Formula & System & Theory & Remark & Result \\
\hline
α-Al$_2$O$_3$ & Ca at the Al position adjacent to N at the O position, lowest-energy structure taken separately for each charge & HSE06 hybrid DFT & the pair may not be bound; not checked against measurements & charge-state transition level (-/2-) referenced to the VBM 4.17 eV; shift per unit pressure of the (-1/-2) defect level measured from the valence band edge, E$_T$ − E$_V$ 12 meV/GPa; pressure dependence of the (-1/-2) level depth below E$_C$, d(E$_C$ − E$_T$)/dP 39 meV/GPa \\
Al vacancy in the near-interface region of SiO$_2$ on polar-face Al$_{0.25}$Ga$_{0.75}$N & 3.9 Å into the Al$_{0.25}$Ga$_{0.75}$N from interface 2 (N-face (000$\bar{1}$) Al$_{0.25}$Ga$_{0.75}$N against SiO$_2$), site bonded to 4 N & HSE06 hybrid DFT & one site in one model; shallow levels aren't counted; the defect moves or rebonds away from this site & stable charge state q at E$_F$ = E$_V$ (Al$_{0.25}$Ga$_{0.75}$N) 4 e; stable charge q at the Al$_{0.25}$Ga$_{0.75}$N conduction-band edge Fermi level position -3 e \\